Calculated properties

Al$_2$TeSe, atomically thin sheet | DFT (PBE) (remark: doubtful) | electron affinity χ 3.65 eV
GaS (gallium(II) sulfide), atomically thin sheet | r2SCAN meta-GGA | electron affinity χ 3.56 eV
W$_3$S$_5$Se, atomically thin sheet | TPSS (remark: doubtful) | electron affinity χ 3.54 eV
ScBiSe$_2$Te, atomically thin sheet | DFT-LDA (remark: doubtful) | electron affinity χ 4.06 eV
SnTe (tin telluride), atomically thin sheet | DFT (PBE) | electron affinity χ 3.41 eV
GeSb$_2$S$_4$, atomically thin sheet, biaxial in-plane strain ε = +1% | r2SCAN meta-GGA (remark: doubtful) | electron affinity χ 4.96 eV
CoCl2, sheet | r2SCAN meta-GGA | electron affinity χ 5.40 eV
W$_2$S$_3$Se, atomically thin sheet, +4% uniaxial strain along the shortest lattice vector | DFT-LDA (remark: doubtful) | electron affinity χ 3.97 eV
Tl2O, sheet, -1.5% biaxial strain in its plane | PBE+SOC | electron affinity χ 3.75 eV
W$_2$Se$_3$Te, atomically thin sheet, biaxial in-plane strain ε = +1% | HSE06 hybrid DFT (remark: doubtful) | electron affinity χ 3.82 eV
W$_2$SeTe$_3$, atomically thin sheet | MS2 (remark: doubtful) | electron affinity χ 3.87 eV
InGaSe$_2$, atomically thin sheet, +3.2% uniaxial strain along the shortest lattice vector | r2SCAN meta-GGA (remark: doubtful) | electron affinity χ 4.28 eV
In$_2$Ga$_2$SSe$_3$, atomically thin sheet | r2SCAN meta-GGA (remark: doubtful) | electron affinity χ 4.31 eV
WSeS, sheet | DFT (PBE) (remark: doubtful) | electron affinity χ 3.36 eV
Mo$_4$Se$_7$S, atomically thin sheet, biaxial in-plane strain ε = +2% | HSE06@PBE (remark: doubtful) | electron affinity χ 3.61 eV
InGaS$_2$, atomically thin sheet | r2SCAN meta-GGA (remark: doubtful) | electron affinity χ 4.41 eV
WMoS$_4$, atomically thin sheet | DFT (PBE) | electron affinity χ 4.14 eV
W$_2$Mo$_2$S$_7$Se, atomically thin sheet, biaxial in-plane strain ε = +2% | DFT (PBEsol) (remark: doubtful) | electron affinity χ 4.31 eV
SnSc$_2$Te$_4$, atomically thin sheet | r2SCAN meta-GGA | electron affinity χ 4.52 eV
Sn$_2$SeS$_3$, atomically thin sheet, biaxial in-plane strain ε = +1.5% | r2SCAN meta-GGA | electron affinity χ 5.39 eV
Ge$_2$SSe, atomically thin sheet | DFT (PBE) | electron affinity χ 3.36 eV
GeSb$_2$Te$_4$ (GST124), atomically thin sheet, biaxial in-plane strain ε = +3% | HSE06@PBE (remark: doubtful) | electron affinity χ 5.02 eV
CrGaS$_2$I$_2$, atomically thin sheet | RPBE (remark: doubtful) | electron affinity χ 5.21 eV
In2Te3, sheet | DFT (PBEsol) | electron affinity χ 4.21 eV